Computed values

| crystal | space group | case | method | result |
|---|---|---|---|---|
| half-Heusler HfPtGe | - | at 5 GPa | ωB97X | calculated direct band gap 6.614 eV |
| Zr2TiHfN4 | #139 | - | DFT (r2SCAN) | atomic volume 11 Å³/atom |